Computed values

(101)-oriented alpha-cristobalite SiO2 with 4.9 Q3 Si-OH surface sites per nm², band of the symmetric C-H stretch of CH3 bonded to C (one mode per cell) at the reacting site after the step O-SiMe3* + ZnEt2 → O-ZnEt* + SiMe3Et (earlier: SiMe3(NMe2) binds at O-H and loses NMe2 as HNMe2), supercell cross-section 1.6 nm² / r²SCAN+rVV10 (remark: the product may have lower forms) / average length of the bonds undergoing the stretching vibration: 1.095 angstrom / bond-projected interatomic force constant in Cartesian coordinates: 29.2 eV/Å²